crystal	space group	case	method	result
monoclinic Ba2BiSbO6	-	(0 1 0)-oriented surface, 6.0 Å thick film	HISS	computed smallest direct gap 4.381 eV
BiSbSe3	Pmn2_1	freestanding sheet, 2 monolayers	HSEsol	computed smallest direct gap 1.418 eV; hole mass (harmonic mean over directions) 0.657 m_e
Li2SeI6	R-3	freestanding sheet, 1 layer thick	r2SCAN+D4	computed smallest direct gap 2.082 eV
scandium indium gallium nitride (Sc2InGa2N5)	C2/m	-	TASK	computed smallest direct gap 3.122 eV